{"formula": "InBrCl₂", "sg": "C2/m", "xc": "r2SCAN+rVV10", "electron effective mass [m₀]": 0.48}
{"formula": "beryllium silicon nitride", "sg": "Pmc2₁", "xc": "HSE06 with spin-orbit coupling where it matters, over all directions", "electron effective mass [m₀]": 0.44}
{"formula": "barium pyroarsenate", "sg": "C2/c", "case": "carriers: electrons", "xc": "HSE06 with spin-orbit coupling where it matters, over all directions", "electron effective mass [m₀]": 0.46}
{"formula": "MgLi₅NaTe₄", "sg": "Pmmn", "xc": "r2SCAN, over all directions", "electron effective mass [m₀]": 0.40}